monoclinic CuAuAgZn₄ (space group P2/m, No. 10) / DFT-r2SCAN / V/N: 15.6 A^3/atom
monoclinic Sc₄SeS₃Te₂ (space group Cm, No. 8) / r²SCAN+rVV10 / V/N: 24.3 A^3/atom
rhombohedral KInH (space group R3̄m, No. 166) / PET-MAD-S 1.6 (machine-learned potential) / V/N: 25.9 A^3/atom
orthorhombic Zr₃ZnP (space group Cmcm, No. 63) / PET-OMAD-S (machine-learned potential) / V/N: 19.5 A^3/atom
orthorhombic MgZrSc₅Sn (space group Amm2, No. 38) / PET-OMat-S (machine-learned potential) / V/N: 23.2 A^3/atom
orthorhombic HfZrMoSi₂ (space group Cmmm, No. 65) / HISS / V/N: 16.6 A^3/atom
ZrCoGe (space group P4/nmm) / MACE-MPA-0 (machine-learned potential) / V/N: 15.9 A^3/atom
monoclinic ordered In₀.₂₅Ga₀.₇₅S (space group Cm, No. 8) / r²SCAN+D3(BJ) / V/N: 22.7 A^3/atom
Sr2GdO4 (space group Pbam) / MACE-MPA-0 (machine-learned potential) / V/N: 16.6 A^3/atom
rhombohedral LaIrAl₂ (space group R3m, No. 160) / MACE-MPA-0 (machine-learned potential) / V/N: 21.9 A^3/atom
monoclinic La₈P₄Se₃ (space group C2/m, No. 12) / DFT-PBEsol / V/N: 28.4 A^3/atom
Zr4Te3Se (space group Pm) / mBEEF / V/N: 23.3 A^3/atom